compound; space group; theory; remark; mixing energy relative to Fr2NaGaF6 and Fr2NaGaCl6 in the Fm-3m structure [meV/atom]
GaNaFr2Cl3F3; Fmm2; PET-MAD-S 1.6 (machine-learned potential); doubtful: the cell and its end members may not have kept one structure; 46.36